DFT results

Formula; Symmetry; System; expt.; Functional; Result
α-magnesium silver antimonide; -; -; -; r2SCAN meta-GGA; "D_calc 6.27 g cm⁻³; E_hull (compound itself excluded from the hull) 23 meV per atom; cohesion energy 2.64 eV atom⁻¹"
La4Ge2Bi; I-42d; -; -; r2SCAN meta-GGA; "width of the energy window where the principal components of Re ε differ in sign 0.00 eV; CIE 1976 a,b chroma 2; color coordinate L* 70; CIELAB a* 0.00; b* value -2; smallest principal value of ħω_p 1.24 eV"
ZrGe2; Cmcm; (010) surface; -; r2SCAN meta-GGA; work function 4.25 eV
LaMnSbO6; P312; -; -; r2SCAN meta-GGA; incompressibility 154 GPa
Sr3Ta2O8; I4_1/a; (130) surface plane; -; r2SCAN meta-GGA; surface energy σ 0.89 J m-2
Sr2Zn3Ge; Pmm2; -; -; r2SCAN meta-GGA; "D_calc 4.91 g cm⁻³; E_hull (compound itself excluded from the hull) 34 meV per atom; cohesion energy 2.39 eV atom⁻¹; electronic DOS g(EF) 0.48 per eV per atom"
Sr3GaN3; P6_3/m; -; -; ensemble Monte Carlo (on r2SCAN's valleys corrected by HSE06); "average electron velocity over the first 50 nm at 300 kV/cm 2.86 10⁷ cm/s; electron drift velocity at 300 kV/cm 1.35 10⁷ cm/s"
ternary skutterudite Ge3Ir2S3; R-3; -; IrGe1.5S1.5 (alloy, skutterudite-type): density 8.12 g/cm³ (298 K, X-ray diffraction); r2SCAN meta-GGA; "D_calc 8.01 g cm⁻³; E_hull (compound itself excluded from the hull) -104 meV per atom; cohesion energy 4.93 eV atom⁻¹"
Pd5ZnP; P4/mmm; -; -; r2SCAN meta-GGA; incompressibility 175 GPa
CsCl-type TiCo; -; -; -; r2SCAN meta-GGA; "maximum on-site magnetic moment 1.40 Bohr magnetons; saturation magnetization 0.39 T; abs(P(EF)) 66 %; energy by which FM order is favored over the best competing order 84 meV per magnetic atom"
ordered CdTe0.25Se0.75; P-43m; -; -; r2SCAN+rVV10; largest principal value of the r2SCAN BTE lattice thermal conductivity tensor at room temperature 3.86 W m-1 K-1
ordered MgSe0.5S0.5; P-4m2; -; -; derived from AMSET without the carriers' screening of phonons (r2SCAN's bands fitted to HSE06's, with spin-orbit coupling), and from the phonons' Boltzmann equation (r2SCAN); maximum p-type thermoelectric figure of merit at 600 K (κL scaled from 300 K) 0.056
Pd2NbAl; P4/mmm; -; -; r2SCAN meta-GGA; "D_calc 9.15 g cm⁻³; E_hull (compound itself excluded from the hull) 13 meV per atom; cohesion energy 5.18 eV atom⁻¹; electronic DOS g(EF) 0.58 per eV per atom"
Gd6TeO12; R-3; -; -; derived from displacements and Berry phases for the dielectric response (r2SCAN); average frequency ω_avg of the polar lattice vibrations 211 1/cm
Zr3SnO8; P1; temperature: 300; -; r2SCAN meta-GGA; "largest principal value of the r2SCAN BTE lattice thermal conductivity tensor at room temperature 7.55 W m-1 K-1; isotropic average of the lattice thermal conductivity tensor at room temperature without isotopic disorder (phonon Boltzmann equation, r2SCAN meta-GGA) 6.82 W m-1 K-1; proportion of heat-carrying phonon scattering due to four-phonon interactions in an r2SCAN BTE calculation at room temperature 4.0 %; κ-weighted median phonon MFP (r2SCAN, BTE, 300 K) 34.7 nm; phononic thermal conductivity κph parallel to the crystallographic a axis at room temperature from the BTE at the r2SCAN level 7.44 W m-1 K-1; phonon thermal conductivity along b at room temperature from r²SCAN Boltzmann transport calculations 6.71 W m-1 K-1"
Ag2CdSiSeS3; Cm; -; -; HSE06 hybrid DFT; computed smallest direct gap 2.00 eV
ordered Hf0.75Zr2.25O; R32; -; -; the Boltzmann equation for a metal (r2SCAN, scaled by Ziman's formula, with PBEsol's spin-orbit correction); electrical resistivity due to phonon scattering at 77 K in the Ziman approximation, using r2SCAN with any correction for spin-orbit interaction 16.30 μΩ·cm
Ba3Ir2O9; R-3c; -; -; r2SCAN meta-GGA; magnetic moment 0.00 μB per atom
manganese metagermanate ilmenite; -; temperature: 300, mass of: Ge, mass: 47.9; -; Boltzmann equation in the hybrid HSE06, with Ge's mass set to 47.9; "phonon ⟨Γ/ω⟩ at room temperature (HSE06, BTE, modified mass for one element) 1.80 %; relative coherence contribution to the lattice thermal conductivity at room temperature (BTE, HSE06, mass of one element modified) 4.06 %; relative contribution of four-phonon processes to the scattering of heat-carrying modes at room temperature, from the HSE06 Boltzmann transport equation with the atomic mass of one element modified 7.9 %; MFP above which phonons carry half of the heat at room temperature (HSE06 Boltzmann transport, mass of one element altered) 45.1 nm"
Cd2SiO4; R-3; -; -; r2SCAN meta-GGA; magnetic moment 0.00 μB per atom
P4O8; C2/c; -; P4O8 (phase not stated): density 2.54 g/cm³ (single crystal, 296 K); HSE06+D3; "computed smallest direct gap 5.74 eV; D_calc 2.59 g cm⁻³; E_hull (compound itself excluded from the hull) 64 meV per atom"
TlDyTe2; R-3m; temperature: 300; -; Boltzmann equation in the hybrid HSE06; "direction-averaged lattice thermal conductivity κ_lat at room temperature from the HSE06 phonon BTE 0.80 W m-1 K-1; lowest principal lattice thermal conductivity (LTC) at room temperature from an HSE06 phonon BTE calculation 0.62 W m-1 K-1; ratio of κL along the most conductive direction to that along the least conductive at room temperature (Boltzmann transport, HSE06) 1.43; average fractional linewidth Γ/ω at room temperature from the HSE06 phonon BTE 3.80 %; wave-like tunneling fraction of κL at room temperature from the Boltzmann transport equation with HSE06 8.00 %"
Mg5In2; Ibam; -; -; r2SCAN with the coupling to phonons; linear specific heat coefficient γel (r2SCAN, incl. any SOC correction) 7.71 mJ/(mol K²)
V4C3; Cmmm; -; -; GGA-PBEsol; "phonon-limited resistivity along the most conductive direction at room temperature 16.76 μΩ·cm; resistivity anisotropy ρ_max/ρ_min 2.34; Ziman resistivity ρe-ph at T = 77 K 1.37 μΩ·cm; temperature coefficient of resistivity (TCR) due to electron-phonon scattering at room temperature 0.477 % per K; Drude scattering time τ at room temperature 12.3 fs; Drude plasma frequency ωp from PBEsol 4.02 eV"